Simulation summary

We ran r²SCAN+rVV10 on the reaction O-H* + Mo(C6H6)2 → O-Mo(C6H6)(C6H6·H)* on amorphous SiO$_{2}$ film surface with an areal OH density of 4.1/nm² (A = 1.45 nm² per cell) (remark: this method missed its lab check on barriers; a lower path may exist; one patch of a glass that a learned potential made; the slab has a lower form) and found that its E$_{TS}$ − E$_{IS}$, with the adsorbed state as initial state (IS) is 1.08 eV.